Q: What does r2SCAN+rVV10 with HSE06 band edges give for W on As's site in monoclinic As2Se3 in P21/c (on the 4e site with 3 Se neighbours at a mean 2.43 Å) (remark: a lower state may be missing; a charge may not be stable; a further charge may be stable)?
A: The highest stable charge q is 3 e and the minimum stable charge state is -3 e.

Q: What does ωB97M-V/SMD//B3LYP-D4 give for the aqueous cleavage of the Si-O bond of SiH(GeH3)2-OH (a cluster model of SiGe) by acid hydrolysis with H3O⁺ (3 further explicit waters, etchant at 1 mol/L, associative path) (remark: this method missed its lab check; a structure keeps a stray imaginary mode; probably too high, as the hydronium must stay beside the bond)?
A: The Gibbs free energy of the product complex relative to the separated reactants at 25 °C is 28.0 kJ/mol.

Q: What does rev-vdW-DF2 give for atomic fluorine incorporated interstitially just below the Al-terminated (110) facet of Al3Ti (1.4 F/nm², most stable site at a depth of 2.15–5 Å)?
A: The lowest of the three F normal-mode frequencies in a rigid host is 125 cm-1, the second lowest of the three F normal-mode frequencies in a rigid host is 360 cm-1 and the largest of the three fluorine vibration frequencies in the rigid-lattice approximation is 397 cm-1.

Q: What does DD-PBE0 on HSE06 geometries give for the (Al_In–N_O) defect complex in cubic In2O3 (charge 0, spin 1/2, on the In site with 6 O at a mean 2.18 Å, about C1 symmetry, nucleus: Al with 5 O at 1.96 to 2.02 Å and 1 N at 2.01 Å, part of the defect, 2.01 Å from the atom with the most spin)?
A: The aluminum-27 nuclear quadrupole coupling eQV_zz/h is -5.95 MHz and the net spin within the atom's Voronoi cell is -0.006 electrons.

Task: estimate the PW6B95-D3(BJ)//ωB97X-D3(BJ) result for the protonolysis reaction RhF6(g) + CH3OH(g) → Rh(CH3O)F5(g) + HF(g) (remark: the same calculation in ωB97M-V missed its lab check on activation energies; spin-contaminated; part of the path wasn't followed, so the barrier may be higher).
Answer: activation enthalpy ΔH‡ at 298 K for the doublet pathway from isolated reactants 28.3 kJ/mol

Q: What does DFT-r2SCAN give for an O atom (bonded to 2 In and 2 Zn at 1.88 to 2.24 Å) in amorphous InZnO_x (In/Zn = 2/1) (defect-free, melt-quenched sample 7) (remark: such values missed their lab check; a learned potential made the glass)?
A: The C_Q (e²qQ/h) of ¹⁷O is -1.27 MHz and the quadrupolar asymmetry parameter η_Q is 0.58.

Q: What does DFT-r2SCAN give for an O atom (bonded to 1 In and 2 Ga at 1.81 to 2.08 Å) in amorphous InGaO_x (In/Ga = 1/2) (defect-free, melt-quenched sample 8) (remark: such values missed their lab check; a learned potential made the glass)?
A: The C_Q (e²qQ/h) of ¹⁷O is 4.71 MHz and the quadrupolar asymmetry parameter η_Q is 0.38.

Q: What does DFT-r2SCAN give for wurtzite AlN with Mg on 8.33% of the cation sites and Ti on 8.33% of the cation sites ((0001) film at +1% biaxial strain, one quasi-random Al40Mg4Ti4N48 cell, lowest unconstrained path found for polarization reversal in 48 formula units) (remark: not checked against measurements)?
A: The transition-state energy for polarization switching, relative to the initial polar state is 73.5 meV per formula unit.